Calculations on Na migration by the vacancy mechanism in Ta2AlC (space group P63/mmc) (on Al's site, paired with a vacancy of Al) with r2SCAN meta-GGA yield a magnetic moment of Na at the transition state of 0 μ_B, a relaxation volume at the saddle point of 8.0 Å3, a shortest Na–Ta separation in the transition-state geometry of 2.87 Å and a shortest Na–Al separation in the transition-state geometry of 2.99 Å.